Calculated properties

compound & symmetry & case & theory & remark & result \\
\hline
trigonal Pt$_{2}$PdTe$_{6}$ & #162 & - & HSE12s & - & electronic DOS in a window of about ±0.2 eV centered on the Fermi energy 0.283 states/eV per atom \\
orthorhombic BaHg$_{2}$(110) & #74 & 8.6 Å thick & HSE06 hybrid DFT & - & electronic DOS in a window of about ±0.2 eV centered on the Fermi energy 0.782 states/eV per atom \\
tetragonal Mg$_{7}$Sn & #139 & - & HSE06 hybrid DFT & - & electronic DOS in a window of about ±0.2 eV centered on the Fermi energy 0.316 states/eV per atom \\
cubic NiCd$_{3}$(111) & #221 & 9.5 Å thick & BLYP & doubtful & electronic DOS in a window of about ±0.2 eV centered on the Fermi energy 0.616 states/eV per atom \\
Sc4ZrRh5 & P4/mmm & (110) surface, 9.1 Å film & DFT (PBEsol) & doubtful & electronic DOS in a window of about ±0.2 eV centered on the Fermi energy 0.619 states/eV per atom \\
monoclinic Nb$_{4}$Ru$_{5}$Co & #12 & - & DFT (PBEsol) & - & electronic DOS in a window of about ±0.2 eV centered on the Fermi energy 0.606 states/eV per atom; shear modulus (VRH average) 96.18 GPa; isotropic Young's modulus in the Voigt–Reuss–Hill (VRH) scheme 256.9 GPa; Poisson's ratio from the Hill-averaged bulk and shear moduli 0.335; aggregate compressional wave velocity V$_{P}$ 6.074 km/s; speed of sound (shear waves, polycrystal) 3.023 km/s \\
tetragonal Hf$_{4}$Fe(100) & #87 & 11.5 Å thick & r2SCAN meta-GGA & - & electronic DOS in a window of about ±0.2 eV centered on the Fermi energy 0.966 states/eV per atom; spin polarization ratio near the Fermi energy -3.70 %; largest local magnetic moment (spin contribution) 1.347 Bohr magnetons \\
rhombohedral PdGaO$_{2}$(11$\bar{2}$0) & #166 & 8.8 Å thick & HSE06 hybrid DFT & - & electronic DOS in a window of about ±0.2 eV centered on the Fermi energy 0.222 states/eV per atom \\